Calculated properties

Crystal  System  Method  Average distance between the defect H and its 2 neighbouring Zn atoms in a supercell of 64 lattice sites sampled at a single k-point [Å]
zinc blende ZnTe  Vac_{Te}-H_{i} associate, q = +1, C2v  RPBE at r²SCAN's lattice  1.789
zinc blende ZnS  Vac_{S}-H_{i} associate, q = +1, C2v  HSE06 at r²SCAN's lattice  1.797